Computed values

DFT-HSE06 predicts that rhombohedral Eu1 O4 U1 in R-3m, #166 has a calculated electronic band gap of 0.7 eV.

DFT-r2SCAN gives orthorhombic Ir2 Mg1 Rh1 in Imm2, #44 an average Mg Bader charge of 1.62 e, an average Rh Bader charge of -0.44 e and an average Ir Bader charge of -0.59 e.

r²SCAN+rVV10 gives Rb4SeS in P4/mmm a linear pressure coefficient of Eg of 110 meV/GPa, a calculated change in band gap per unit volumetric strain of -1.93 eV, a calculated change in the smallest direct energy gap per unit volumetric strain of -1.81 eV and a modulus of hydrostatic compression of 17.5 GPa.

r²SCAN+rVV10 gives monoclinic Ba2 Bi2 O2 S3 in C2/m, #12 an electron DOS mass mde of 1.3 m_e, a NC (300 K) of 3.8e+19 cm^-3, a ΔE to next CB of 0.88 eV, an effective hole mass of 0.73 m_e, a density of states effective mass of holes of 0.91 m_e and an effective density of states in the valence band at 300 K of 2.2e+19 cm^-3.

DFT-r2SCAN gives tetragonal Ag1 Ga2 In2 Mg5 in P4/mbm, #127 a Ga 4s PDOS per atom integrated over occupied states of 1.5, a centroid of the occupied Ga 4s PDOS (EF = 0) of -6.25 eV, a Ga 4p PDOS per atom integrated over occupied states of 3.0 and a centroid of the occupied Ga 4p PDOS (EF = 0) of -2.70 eV.

DFT-r2SCAN gives tetragonal Br4 F4 Sn1 Sr3 in P4mm, #99 an electron effective mass of 0.81 m_e.

DFT-r2SCAN predicts that tetragonal Hf4 Sc1 Zr4 in I4/mmm, #139 has an EFG Vzz (Sc) of 1.05 ×10²¹ V/m², an EFG asymmetry parameter η at the Sc site of 0.00, an absolute value of the nuclear quadrupole coupling constant of scandium of 5.60 MHz, a highest zero-field quadrupole resonance frequency of the Sc nuclei of 1.20 MHz, an EFG Vzz (Hf) of 0.29 ×10²¹ V/m² and an EFG asymmetry parameter η at the Hf site of 0.83.

DFT-r2SCAN gives η-TiNi3 in P63/mmc a Ti 3d PDOS per atom integrated over occupied states of 3.0, a centroid of the occupied Ti 3d PDOS (EF = 0) of -3.00 eV, a Ni 3d PDOS per atom integrated over occupied states of 8.8 and a centroid of the occupied Ni 3d PDOS (EF = 0) of -2.41 eV.

DFT-r2SCAN predicts that cubic Au1 Fe3 N1 in Pm-3m, #221 has a volume per atom of 12 Å3/atom.

r²SCAN + SOC gives monoclinic F7 Hf1 Rb3 in Cm, #8 a VB spin splitting of 9 meV and a conduction-band spin splitting of 0.00 meV.

DFT-r2SCAN gives tetragonal Ag1 As4 Ca2 Pd3 in P-4m2, #115 a lightness (L*) of 75, an a* (CIELAB colour) of 7, a b* (CIELAB color) of 27 and a C*ab of 28.

DFT-r2SCAN gives Mg3Pt2In in Fd-3m an EFG Vzz (Mg) of -2.88 ×10²¹ V/m², an EFG asymmetry parameter η at the Mg site of 0.25, an absolute value of the nuclear quadrupole coupling constant of magnesium of 13.9 MHz, a highest zero-field quadrupole resonance frequency of the Mg nuclei of 4.11 MHz, an EFG Vzz (In) of -6.52 ×10²¹ V/m² and an EFG asymmetry parameter η at the In site of 0.00.

DFT-HSE06 gives orthorhombic Cs2 H2 Pd1 in Pnnm, #58 a calculated minimum direct band gap of 2.35 eV and a calculated Eg^SOC of 2.28 eV.

DFT-r2SCAN gives orthorhombic K1 O6 S1 V1 in P2_12_12_1, #19 an incompressibility of 29 GPa.

DFT-HSE06 predicts that rhombohedral Ag7 F12 Zn1 in R-3, #148 has a calculated energy gap for one spin direction of 3.50 eV.

DFT-r2SCAN predicts that Mg7Ag5In in Imm2 has a bare intraband plasma frequency ħω_p of 4.27 eV, a lowest bare plasma energy over all polarisations of 3.96 eV, a position of the lowest plasmon resonance of 9.49 eV, a localised surface plasmon Q factor (−ε1/ε2) for 633 nm light of 1.7, a total solar absorptance of an opaque surface of 17 % and a visible transmittance T_vis at a film thickness of 10 nm of 23 %.

DFT-r2SCAN predicts that CaBiTiO5 in P21/c has a volume per atom of 16 Å3/atom.

r²SCAN+rVV10 predicts that BaPdAs in I41md has an avg. Bader vol. (Ba) of 25.7 Å^3, an avg. Bader vol. (Pd) of 24.0 Å^3 and an avg. Bader vol. (As) of 26.5 Å^3.

r²SCAN+rVV10 predicts that orthorhombic Ca1 Te3 Y2 in Immm, #71 has a lightness (L*) of 39, an a* (CIELAB colour) of 11, a b* (CIELAB color) of -13 and a C*ab of 17.

DFT-r2SCAN predicts that orthorhombic Al1 Nd2 Ni2 in Immm, #71 has a DOS at EF of 0.68 per eV per atom.

DFT-HSE06 gives hexagonal silver chromium disulfide in P6_3/mmc, #194 a calculated electronic band gap of 2.0 eV.

DFT-HSE06 predicts that orthorhombic C2HCuN4O2 in P2_12_12_1, #19 has a calculated minimum direct band gap of 2.01 eV and a calculated Eg^SOC of 1.89 eV.

r²SCAN+rVV10 shifted to the HSE06 gap predicts that triclinic C16H28N2O5 in P1, #1 has a direct-transition absorption onset at α = 1 × 10⁴ cm⁻¹ of 5.14 eV, a calculated absorption onset relative to the band gap of 0.02 eV, a direct-transition absorption onset at α = 10 × 10⁴ cm⁻¹ of 5.86 eV, a direct-transition absorption coefficient α(589 nm) of 0.00 per μm and an ideal solar cell efficiency for a 0.5 μm thick absorber with direct absorption only of 0.0 %.

r²SCAN shifted to the HSE06 gap + SOC predicts that monoclinic uranyl selenate in P2_1/c, #14 has a RI at 589 nm (37° from the c axis) of 1.85, a n(589 nm) at 51° from the a axis of 1.85 and a refractive index nb at 589 nm of 1.89.